Calculated properties

compound & symmetry & system & functional & ionization energy [eV] \\
\hline
LiSbF2Br2 & Pmn21 & (100) surface, 3.9 Å film & DFT-PBEsol & 6.8 \\